According to r2SCAN meta-GGA, KUF4 (space group P-6, hexagonal) has a density of 6.35 g/cm³, an energy above competing phases of -35 meV/atom and a cohesive energy of 5.32 eV/atom.

According to r2SCAN meta-GGA, TaV2Si (space group Ama2, orthorhombic) has a density of 9.13 g/cm³, a cohesive energy of 5.89 eV/atom and a states at Fermi level of 1.00 per eV per atom.

At the r²SCAN+U level, Mn2VO6 (space group P42/mnm, tetragonal) shows a density of 4.99 g/cm³.

At the r2SCAN meta-GGA level, NiOsCu2Al6 (space group P3m1) shows a density of 6.07 g/cm³, an energy above competing phases of 50 meV/atom, a cohesive energy of 4.63 eV/atom and a states at Fermi level of 0.26 per eV per atom.

At the r2SCAN meta-GGA level, KNa2Sb (space group Fm-3m) shows a density of 2.99 g/cm³, an energy above competing phases of -6 meV/atom and a cohesive energy of 1.98 eV/atom.

According to r2SCAN meta-GGA, Mn3Os (space group Cmcm, orthorhombic) has a density of 10.72 g/cm³, a cohesive energy of 4.52 eV/atom and a states at Fermi level of 0.703 per eV per atom.

At the r2SCAN meta-GGA level, Ti4As3 (space group I-43d, cubic) shows a density of 6.15 g/cm³, an energy above competing phases of 38 meV/atom, a cohesive energy of 4.90 eV/atom and a states at Fermi level of 0.84 per eV per atom.

At the r2SCAN meta-GGA level, Sr3MgNb2O9 (space group P-3c1) shows a density of 5.34 g/cm³, an energy above competing phases of -46 meV/atom and a cohesive energy of 6.25 eV/atom. Experiment gives Sr3MgNb2O9 (perovskite) a density of 5.378 g/cm³ (theoretical density from lattice constants).